Calculated properties

At the DFT-PBEsol level, Mg2PdZn in P4/mmm (+1% uniaxial strain along [001]) shows a volume of 16.4 Å³ per atom.